Q: What does HISS give for a two-dimensional structure of Hf2TiS5Se [Cm] (number of layers: 2)?
A: The calculated band-gap energy is 1.64 eV.

Q: What does HSE06 give for a sheet of HfTiSe4?
A: The calculated band-gap energy is 0.63 eV.

Q: What does vdW-DF3-opt2 give for MoRu6Al5(001) surface [Immm] (t_film = 19.0 Å)?
A: The calculated band-gap energy is 0.00 eV.

Q: What does GLLB-SC give for a two-dimensional structure of PbCdSn2S4 [Pm] (number of layers: 2) (remark: doubtful: the gap is so narrow that the bands may be crossed or inverted)?
A: The calculated band-gap energy is 0.14 eV.